Computed values

* surface-bound CH on (210)-oriented TiSi (silicon termination, axial lengths b < c < a): RPBE//rev-vdW-DF2 (remark: the same calculation in rev-vdW-DF2 missed its lab check) formation energy with CH4(g) and H2(g) as reference states 1.60 eV